[DD-PBE0 on HSE06 geometries] monoclinic hafnium(IV) oxide, Lu_Hf-Si_Hf pair, defect charge 0, electron spin 1/2, point symmetry ~C1 (remark: a lower, rearranged state exists): N↑ − N↓ summed over all Hf atoms = -0.02 electrons, N↑ − N↓ summed over all Lu atoms = 0.00 electrons, N↑ − N↓ summed over all O atoms = 1.02 electrons, N↑ − N↓ summed over all Si atoms = 0.00 electrons